First-principles data

Nb<sub>3</sub>B<sub>4</sub> (Immm, No. 71) (monocrystalline with (101) top facet, current flow in the plane of that facet and normal to [010], zero surface specularity) was studied in r2SCAN + a Boltzmann size-effect model (remark: not checked against measurements; its bulk resistivity comes from a calculation that missed its lab check), where its resistivity of a 5 nm wide square wire at 295 K equals 35.9 uOhm cm, its resistivity of a 10 nm wide square wire at 295 K equals 23.3 uOhm cm and its resistivity of a 20 nm wide square wire at 295 K equals 17.0 uOhm cm.
Within DFT-HSE06, C on Si's site next to Cl on C's site in 4H-SiC (P63mc) (on the hexagonal site of C and the quasi-cubic site of Si, net spin 1 μB at charge +2 and 0 μB at charge +1, in a metastable form at charge +2) (remark: such energies were too low in their lab check) is found to have a vertical photoluminescence energy for electron capture at charge +2 of 0.75 eV, a vertical absorption energy for exciting an electron from the defect at charge +1 to the conduction band of 1.83 eV, an E<sub>em</sub> for hole capture at q = +1 (vertical, if radiative) of 1.31 eV and a vertical optical ionization energy, hole to the valence band, initial charge state +2 of 2.39 eV.
an adatom of Fe on free-standing monolayer h-BN was studied in r2SCAN+rVV10 + spin-orbit coupling (remark: the conduction band edge is a weakly bound state; such values missed their lab check), where its charge-state transition level (+1/0) under the CBM equals 4.21 eV and its charge-state transition level (0/−1) under the CBM equals 0.76 eV.
Within rev-vdW-DF2, the step H<sub>2</sub>O* + I* → HI* + OH* on NiAl(100) with Al termination (remark: not checked against measurements) is found to have a reaction energy for separately adsorbed reactants and products of 0.89 eV.
Within r2SCAN with a full core hole, the O atom (of those within 4 Å) whose 1s level changes most at an O vacancy (charge +2) in InGaZnO<sub>4</sub> (amorphous) (remark: such values missed their lab check; a learned potential made the glass; some sites include a lasting rearrangement of the glass) is found to have an O K-edge XAS centroid (528–548 eV, 1 eV broadening, calibrated to the measured ZnO peak), averaged over the 7 sites bonded to 1 In and 2 Ga of 538.59 eV, a centre of gravity of the oxygen K-edge absorption spectrum over 528–548 eV, with 1 eV broadening and calibration to the measured peak of ZnO, averaged across the 8 sites with 1 In, 1 Ga and 1 Zn as bonded neighbours of 538.57 eV, a centre of gravity of the oxygen K-edge absorption spectrum over 528–548 eV, with 1 eV broadening and calibration to the measured peak of ZnO, averaged across the 11 sites with 1 In, 1 Ga and 2 Zn as bonded neighbours of 538.40 eV, a site-averaged O K-edge onset shift ΔE<sub>onset</sub> (71 sites, relative to the same atom in the defect-free cell) of -0.05 eV and an O K-edge XANES onset shift vs. the same atom without the defect (min of 71 sites) of -0.93 eV.
polar orthorhombic (Pca21) ZrO<sub>2</sub> with Ca on 3.12% of the cation sites and Nb on 6.25% of the cation sites (σ = 0, Zr<sub>29</sub>Nb<sub>2</sub>CaO<sub>64</sub> SQS (one configuration), homogeneous P reversal through Pbcm, O anions traversing the metal planes) was studied in DFT-r2SCAN (remark: not checked against measurements), where its polarisation switching barrier equals 137.3 meV per formula unit, its reaction energy of polarization switching, E<sub>final</sub> − E<sub>initial</sub>, without dopant rearrangement equals -0.6 meV per formula unit and its spontaneous polarisation along c, taken as half the switched charge equals 67.9 μC cm⁻².
3-atom W cluster on H-covered Si(100)-(2×1), each dimer atom bearing one H (lowest-energy structure found, surface reactions included) was studied in r2SCAN+rVV10 (remark: this method missed its lab check; an atom lies within the surface; includes the cost of raising sunken adatoms to the surface; it reacts with the surface, and a lower structure may well be missing), where its energy released per atom when isolated adatoms aggregate into the cluster (positive if exothermic) equals 0.84 eV.
Within rev-vdW-DF2, the Si<sub>2</sub>H<sub>6</sub>* → 2SiH<sub>3</sub>* step on Si-terminated NbSi<sub>2</sub>(10-12) + 5.2 I/nm² (1.53 nm² surface supercell) (remark: this method missed its lab check on clean surfaces' barriers; the layer rearranges into a higher form than its reference, and a lower one may exist; an adsorbed state may be short-lived; no saddle, and the path may rise further) is found to have a proposed-path E<sub>max</sub> relative to infinitely separated product adsorbates of 2.56 eV.
Within PBEsol on HSE06 geometries, B on Ga's site next to a vacancy of Ga in zinc-blende GaAs (F-43m) (charge -2, spin 1/2, about Cs symmetry, nucleus: Ga with 4 As at 2.45 to 2.49 Å, 5.76 Å from the atom with the most spin) (remark: the isotropic part lacks core polarization) is found to have a Fermi contact term for ⁶⁹Ga of 36.6 MHz and a ⁶⁹Ga anisotropic hyperfine parameter b (A∥ = a + 2b) of 4.55 MHz.
Within harmonic transition-state theory on r2SCAN+rVV10//rev-vdW-DF2, the reaction cyclo[C(CH3)(SiCl3)CHCHCHCH]* → (MeCp)* + SiCl3* on Si-terminated HfSi(210) (axes b < c < a) (remark: the same calculation in rev-vdW-DF2 missed its lab check on barriers) is found to have a log10 of the rate constant of the forward reaction in s⁻¹ at 200 °C of 2.1, a log10 of the rate constant of the forward reaction in s⁻¹ at 300 °C of 4.1, a log10 of the rate constant of the forward reaction in s⁻¹ at 400 °C of 5.5, a log10 of the reverse rate constant in s⁻¹ at 300 °C, per site at unit coverages of -15.6 and a common logarithm of the reaction probability per molecule striking the surface from the gas at 300 °C of -3.8.
interstitial Cl near the interface of amorphous Al2O3 on amorphous InGaZnO4 (0.9 Å into the amorphous InGaZnO4 from interface 1, bonded to 1 Ga + 1 Zn at charge +1, bonded to 1 Ga + 1 Zn at charge -1) was studied in DFT-r2SCAN (remark: one site in one model; a metastable level in HSE06; the glass itself may hold the carrier; includes a wider rearrangement of the stack; involves a charge at which the stack's own anions bond to each other; the defect moves or rebonds away from this site; the same calculation in HSE06 missed its lab check), where its (+1/0) charge transition level above the VBM of amorphous InGaZnO<sub>4</sub> equals 0.54 eV.
gaseous Bi(NH2)2 (name: diamidobismuth) was studied in G0W0@ωB97X-D3(BJ)//ωB97X-D3(BJ) (remark: not checked against measurements), where its BE of occupied level 7 (levels counted from the highest, degeneracies grouped) equals 11.7 eV, its BE of occupied level 8 (levels counted from the highest, degeneracies grouped) equals 12.3 eV, its BE of occupied level 9 (levels counted from the highest, degeneracies grouped) equals 15.7 eV, its BE of occupied level 10 (levels counted from the highest, degeneracies grouped) equals 16.0 eV, its BE of occupied level 11 (levels counted from the highest, degeneracies grouped) equals 17.8 eV and its BE of occupied level 12 (levels counted from the highest, degeneracies grouped) equals 18.5 eV.
Within ωB97X-D3(BJ), the transition state of the gas-phase reaction Ru(C2H5)Cp(CO)2 + Si(NH2)(OSiH3)3 → Ru(NHSi(OSiH3)3)Cp(CO)2 + C2H6 (singlet path, step 3 of 3; second reactant: a molecular model of an amino group on oxide; surface modeled: silicon oxynitride) is found to have a Ru–C distance (bond broken in the reaction) of 4.10 Å, a Mayer bond order (MBO) of the Ru–C bond cleaved during the reaction of 0.03, a H–N distance (bond broken in the reaction) of 2.92 Å, a Mayer bond order (MBO) of the H–N bond cleaved during the reaction of 0.00, a ruthenium–nitrogen distance for the bond that the reaction forms of 2.13 Å and a Ru-N Mayer bond order (bond formed by the reaction) of 0.47.
Within RPBE on r2SCAN geometries, Bi on Ru's site in amorphous Ru37Ta37N26 (mean over sites) (remark: not checked against measurements; a learned potential made the glass; only 2 sites gave a value) is found to have a formation energy of the substitutional atom, bulk Bi and Ru references of 1.86 eV.
Within RPBE, a Ge dangling bond, two Ge and one Si backbonds, near the SiO<sub>2</sub>/Si<sub>0.25</sub>Ge<sub>0.75</sub>(001) interface with relaxed Si<sub>0.25</sub>Ge<sub>0.75</sub> (0.5 Å into the Si0.25Ge0.75 from interface 2, total charge 0, reaction: Ge• + HCl → Ge-Cl + H) (remark: one path at one site in one model; the released atom ends up bonded, not free; the climb out of an intermediate well exceeds this barrier; more than one step, with one saddle converged; the reactants have a lower arrangement; not checked against measurements) is found to have a barrier for the forward reaction of 0.10 eV.
Within r2SCAN + T-matrix and Boltzmann transport, a palladium substitutional on magnesium (Pd<sub>Mg</sub>) in magnesia (defect conc. 1E20/cm³, zero charge, 2 unpaired e⁻) (remark: this method missed its lab check; leaves out scattering by the defect's spin or reorientation) is found to have a mean phonon-defect scattering rate at 2 THz (mass perturbation only) of 1.6 ns⁻¹, a mean phonon-defect scattering rate at 3 THz (mass perturbation only) of 17 ns⁻¹, a mean phonon-defect scattering rate at 4 THz (mass perturbation only) of 220 ns⁻¹, a mean phonon-defect scattering rate at 6 THz (mass perturbation only) of 82 ns⁻¹, a mean phonon-defect scattering rate at 8 THz (mass perturbation only) of 30 ns⁻¹ and a mean phonon-defect scattering rate at 12 THz (mass perturbation only) of 21 ns⁻¹.
Within r2SCAN+rVV10, polar orthorhombic (Pca21) ZrO<sub>2</sub> with Ba on 6.25% of the cation sites and compensating vacancies on 3.12% of the O sites (lattice-matched to the polar phase's (111) plane under +2% biaxial strain, own minimum-energy orientation, cation disorder from a single Zr<sub>30</sub>Ba<sub>2</sub>O<sub>62</sub> SQS) (remark: not checked against measurements; the best-oriented polar phase is strongly distorted) is found to have a shortest cell edge in the pseudocubic setting of 5.106 Å, an intermediate edge length of the pseudocubic cell of 5.181 Å and a longest pseudocubic lattice constant of 5.309 Å.
Within rev-vdW-DF2, the band of the bend of OH bonded to Si (mixed with the Si-O stretch of OH bonded to Si; one mode per cell) at the reacting site after the step O-HfCl3* + H2Se → O-HfCl2(SeH)* + HCl (earlier: HfCl4 binds at O-H and loses Cl as HCl) on alpha-cristobalite SiO<sub>2</sub> (101) surface carrying 4.9 × 10¹⁴ single silanols/cm² (1.6 nm² supercell) (remark: such values missed their lab check in r2SCAN+rVV10; the product may have lower forms) is found to have a harm. freq. of 987 cm^-1.
A Ga atom (bonded to 4 O; 3.16 Å from the defect) at interstitial H (charge -1; as H on metal; nearest metals Zn at 1.7 Å, Zn at 1.8 Å, Ga at 3.0 Å, Ga at 3.1 Å and Ga at 3.1 Å) in non-crystalline Ga-Zn oxide of metal composition Ga:Zn = 1:1 was studied in DFT-r2SCAN (remark: such values missed their lab check; a learned potential made the glass; usually not the lowest form at this charge), where its NQCC C_Q for Ga-71 equals -6.9 MHz and its EFG asymmetry parameter η equals 0.76.
Within optB88-vdW//rev-vdW-DF2, Al(CH<sub>3</sub>)* on Al/Rh-terminated RhAl(110) precovered with 4.0 Cl*/nm² (1.01 nm² surface supercell) (remark: the same calculation in rev-vdW-DF2 missed its lab check on clean surfaces) is found to have a formation energy w.r.t. Al(s) + CH<sub>4</sub>(g) + H<sub>2</sub>(g) of -1.03 eV and an adsorption energy relative to that on the clean surface (positive = destabilized) of 0.00 eV.
the aqueous conversion of [Pd(C2HO4)(H2O)3]⁺ (square planar, singlet, ligand bound by 1 carboxyl O, protonated at carboxyl O) to [Pd(C2HO4)(H2O)2]⁺ (square planar, singlet, ligand bound by 2 carboxyl O, protonated at carboxyl O) (balanced by liquid water; ligand, in any protonation state: oxalate) was studied in LC-ωPBE-D3(BJ)/SMD//B3LYP-D4 with no outer waters (remark: not checked against measurements), where its standard Gibbs energy change at 25 °C equals 3.9 kJ/mol.
Mg on C's site next to Si on C's site in C (Fd-3m) (in its lowest form at each charge) was studied in DFT-r2SCAN, where its charge-state transition level (0/−1) referenced to the VBM equals 3.60 eV, its pressure coefficient of the (0/-1) transition level relative to the valence band maximum equals 9 meV/GPa and its d[E<sub>C</sub> − ε(0/-1)]/dP equals -4 meV/GPa.
Zn on La's site in hexagonal La2O3 (P-3m1) (charge 0, spin 1/2, about Cs symmetry, nucleus: O with 5 La at 2.70 to 2.80 Å and 3 O at 2.97 to 3.11 Å, with the most spin) was studied in DFT-HSE06 (remark: a lower, rearranged state exists), where its p-orbital spin population in the atom's PAW sphere equals 0.694 electrons.
N on Si's site with added H near the interface of pseudomorphic Si0.75Ge0.25 on Si(001) (0.3 Å into the Si0.75Ge0.25 from interface 1) was studied in HISS (remark: one site in one model; the passivant doesn't stay bonded at the defect; not checked against measurements), where its energy released on binding a free H atom, with the defect in charge state 0 both before and after equals 2.70 eV, its hydrogen binding energy referenced to the free atom (Fermi energy at the Si<sub>0.75</sub>Ge<sub>0.25</sub> valence-band maximum, positive if favourable) equals 2.58 eV, its H binding energy relative to the gas-phase atom (positive when bound, E<sub>F</sub> midway between the VBM and CBM of Si<sub>0.75</sub>Ge<sub>0.25</sub>) equals 2.70 eV and its binding energy relative to an isolated H atom with the Fermi level at the conduction band minimum of Si<sub>0.75</sub>Ge<sub>0.25</sub> (positive = bound) equals 2.36 eV.
A surface N atom (bonded to 3 H and Ga; donating an H bond to N, donating an H bond to O; 0.1 Å above the adsorbate-free surface's top heavy atom) beside reacted acetylacetone (enol) (split into C5H7O2 (with no bond to the surface) and H (on N)) on (10-10) surface of GaN with one NH<sub>2</sub> group bound to each outermost gallium atom and one hydrogen atom to each outermost nitrogen atom (θ = 1.01 nm⁻²) was studied in r2SCAN+rVV10 (remark: other products may be lower), where its minimum N–H bond length equals 1.02 Å, its length of the longest nitrogen–hydrogen bond equals 1.05 Å, its length of the N–Ga bond equals 1.97 Å, its hydrogen-bond distance from the donated H to the N acceptor equals 1.85 Å and its hydrogen-bond distance from the donated H to the O acceptor equals 1.80 Å.
Within r2SCAN on r2SCAN+rVV10 geometries, a t-Hf<sub>0.5</sub>Zr<sub>0.5</sub>O<sub>2</sub> (001) slab in vacuum (P42/nmc, 6 cation layers) (hkl relative to a 3.6 Å × 3.6 Å × 5.2 Å cell, alternating Hf and Zr cation planes, each surface covered with 2 H<sub>2</sub>O per 26 Å² cell) (remark: the same calculation in r2SCAN+rVV10 missed its lab check; the bare film is only metastable; it may have no barrier to the lower form; only metastable) is found to have an integral adsorption energy per H<sub>2</sub>O, starting from the uncovered film (negative for exothermic uptake) of -1.286 eV.
Within DFT-r2SCAN, an In atom (bonded to 6 O; to 5 O without the defect; 2.66 Å from the defect) at interstitial H (charge -1; as a hydroxyl; nearest metals In at 2.6 Å, In at 2.7 Å, In at 2.7 Å, In at 2.8 Å and In at 2.9 Å) in a-In–Ga–Zn–O with cation ratio In:Ga:Zn = 2:3:1 (remark: not checked against measurements; a learned potential made the glass; it may ionize in a larger cell; metals trap two of the electrons, and in HSE06 such forms are almost never as stable as charge +1; includes a lasting rearrangement of the glass; without the cell's charged background, about 0.2 eV higher per unit of positive charge; with the core hole its sign may differ) is found to have an In 1s binding energy shift without final-state effects, relative to the In average in the defect-free film of 0.04 eV and an initial-state In 1s core-level binding energy shift relative to the same atom in the defect-free structure of -0.35 eV.
B at the coincidence interface of Ir(111) with N-terminated WC-type TaN(0001) (one solute atom per 1.02 nm², matched at 16:13 surface cells, rotated by 13.9°, TaN strained by 2.7% and 2.7%) was studied in DFT-r2SCAN (remark: this method missed its lab check; an idealized interface, with no sites tried inside the TaN; the fracture surfaces are metastable), where its solute-induced change in the work of separation per solute atom in the Rice-Wang model, solute on the Ir side after fracture (negative = embrittling) equals -0.10 eV and its change in ideal work of separation per area, solute remaining on the Ir surface equals -0.02 J m-2.
Within DFT-HSE06, a complex of a silicon substitutional on gallium and a zinc substitutional on gallium (Si<sub>Ga</sub>–Zn<sub>Ga</sub>) in CuAu-I ordered GaInAs<sub>2</sub> (ordered alloy, lowest-energy configuration for each charge state) (remark: not checked against measurements) is found to have a relaxation volume of the defect with charge 0 of -4.6 Å3, a slope of the defect formation energy versus biaxial strain in the (001) plane (tensile positive) for charge state 0 of 15 meV/%, a lower limit over orientations of the formation energy vs. tensile strain slope, [100] uniaxial stress in the tetragonal setting, charge 0 of 6 meV/% and an upper limit over orientations of the formation energy vs. tensile strain slope, [100] uniaxial stress in the tetragonal setting, charge 0 of 9 meV/%.
An O atom (neighbours Ga at 1.90 Å (which has 5 O), Zn at 1.97 Å (4 O), In at 2.19 Å (6 O), In at 2.23 Å (6 O)) in amorphous In-Ga-Zn oxide (In:Ga:Zn = 3:2:1) (defect-free, quenched sample 8, 1 eV broadening, energy scale calibrated to ZnO's measured peak) was studied in r2SCAN with half a core hole (remark: not checked against measurements; a learned potential made the glass), where its X-ray absorption cross-section σ at O K-edge peak 1 of 3 equals 1.25 Mb, its X-ray absorption cross-section σ at the 2nd of 3 O K-edge peaks equals 1.14 Mb and its O K-edge XANES peak cross-section (peak 3 of 3) equals 0.86 Mb.
the oxidation of the Si-Si bond in the silicon cluster model SiH(SiH<sub>3</sub>)F-SiH<sub>3</sub> by aqueous H<sub>2</sub>O<sub>2</sub>/HCl (3 extra explicit H2O, preassociated etchant at 1 mol/L, multistep oxidation) was studied in PBE0-D3(BJ)/SMD//B3LYP-D4 (remark: this method missed its lab check; in ωB97M-V/SMD it lies below a neighboring minimum, so is no barrier from that side), where its free energy of TS1 (Si–O formation with H transfer) relative to the isolated reactants at 25 °C equals 57.5 kJ/mol.
A surface Co atom (bonded to 7 Si, and to Ti of the adsorbate; 0.5 Å below the adsorbate-free surface's top heavy atom) beside intact adsorbed TiI4 on uncovered (111) face of CoSi<sub>2</sub> with a terminal silicon–cobalt–silicon trilayer (θ = 0.91 nm⁻²) was studied in r2SCAN ΔSCF on r2SCAN+rVV10 geometries (remark: its lab check passed, but had no case like this; partly dissociated, with a bond stretched by over 18%; its calibration, in a metal, may not carry over; at best metastable, as a reacted form is lower), where its Co 2p3/2 core-level binding energy relative to E<sub>F</sub> (calibrated against one experimental peak) equals 778.83 eV.